We ran RPBE on CO adsorbed on bare θ-TaN(0001), ending in Ta (coverage 1.12 per nm², intact) (remark: the surface is metastable, as it has a lower form) and found that its shortest C-Ta bond length between adsorbate and surface is 2.01 Å.